Computed values

DFT-r2SCAN predicts that HfPd6Ag in #65 (Cmmm order) has an energy of formation of -0.46 eV/atom.
DFT-PBEsol predicts that MnPt4Ni3 in I4/mmm has an energy of formation of -0.18 eV/atom.
rev-vdW-DF2 predicts that ZrSe2O6 in #164 has an energy of formation of -1.75 eV/atom. As measured, ZrSe2O6 (phase not stated) has a formation enthalpy of -1609.5 kJ/mol (298.15 K, HF solution calorimetry).
SevenNet-0+D3(BJ) (machine-learned potential) gives ordered Sn0.5Ge0.5O2 in #65 an energy of formation of -1.75 eV/atom.
DFT-PBEsol predicts that FrAg2CuSe2 in #12 has an energy of formation of -0.37 eV/atom.
rev-vdW-DF2 predicts that Ta2SnTe3S3 in #8 has an energy of formation of -0.59 eV/atom.
DFT-PBEsol gives La4Pb3 in #148 an energy of formation of -0.61 eV/atom. As measured, La4Pb3 (phase not stated) has a formation enthalpy of -489.1 kJ/mol (direct isoperibol calorimetry).
WC predicts that H8As2ClF in #216 has an energy of formation of -0.30 eV/atom.